Computed values

compound & method & remark & result \\
\hline
P6$_{3}$/mcm Zr$_{5}$Ge$_{3}$(0001)/R$\bar{3}$m KSmS$_{2}$(0001) Schottky contact & r2SCAN+rVV10 with HSE06 band edges & this method failed a lab check: a barrier's change between two metals on one substrate; 4f levels left out & electron barrier 1.16 eV; hole barrier 1.93 eV \\
P2$_{1}$/m HfTe$_{3}$(001)/P4/nmm PrSF(001) Schottky contact & r2SCAN+rVV10 with HSE06 band edges & this method failed a lab check: a barrier's change between two metals on one substrate; 4f levels left out & electron barrier 0.687 eV; hole barrier 1.39 eV \\
interface between TaN and ZnTe(001) & r2SCAN with HSE06 band edges & this method failed a lab check: a barrier's change between two contacts on one III–V crystal; this method failed a lab check: a barrier's change between two nitrides or other such compounds on Si or Ge & electron barrier 1.37 eV; hole barrier 0.589 eV \\
Co(0001) on BaO(110) (rock salt structure) & r2SCAN+rVV10 with HSE06 band edges & - & electron barrier 0.242 eV \\
1L-PdSe$_{2}$ on a Ti(10$\bar{1}$1) electrode & r2SCAN+rVV10 with HSE06 band edges & the sheet didn't stay whole; this method failed a lab check: a barrier's change between two contacts, against spectra & electron barrier 1.16 eV; hole barrier 1.08 eV \\
P6$_{3}$/mmc CrSb(0001)/P6$_{3}$mc AlN(11$\bar{2}$0) Schottky contact & r2SCAN+rVV10 with HSE06 band edges & this method failed a lab check: a barrier's change between two metals on one substrate & electron barrier 2.65 eV; hole barrier 3.00 eV \\
P4$_{2}$/mnm MoO$_{2}$(100)/Cmcm Sr$_{2}$Ta$_{2}$O$_{7}$(010) Schottky contact & r2SCAN+rVV10 with HSE06 band edges & this method failed a lab check: a barrier's change between two metals on one substrate & electron barrier 3.46 eV; hole barrier 0.893 eV \\
Fm$\bar{3}$m Cu(111)/P$\bar{1}$ Ca$_{2}$V$_{2}$O$_{7}$(001) Schottky contact & r2SCAN+rVV10 with HSE06 band edges & this method failed a lab check: a barrier's change between two metals on one substrate & electron barrier 0.800 eV; hole barrier 3.71 eV \\